First-principles data

## gas-phase dissociation InMe2(iPr-amd) → InMe(iPr-amd) + CH3, iPr-amd: N,N'-diisopropylacetamidinato
r²SCAN-D4//ωB97X-D3(BJ) results
remark: not checked against measurements
bond dissociation energy at 0 K: 2.51 eV

## gas-phase dissociation Pt(CO)2(NMe3) → Pt(CO)2 + NMe3
ωB97M-V//ωB97X-D3(BJ) results
remark: not checked against measurements
bond dissociation energy at 0 K: 0.61 eV

## gas-phase dissociation Ru(NH2)(hfac)(CO)2 → Ru(NH2)(CO)2 + hfac, hfac: hexafluoroacetylacetonato
r²SCAN-D4//ωB97X-D3(BJ) results
remark: not checked against measurements
bond dissociation energy at 0 K: 3.70 eV

## reaction BCl₂(NC₄H₈)(g) → BCl₂(g) + NC₄H₈(g), ligand: pyrrolidino
PBE0-D3(BJ)//ωB97X-D3(BJ) results
remark: not checked against measurements
bond dissociation energy at 0 K: 5.21 eV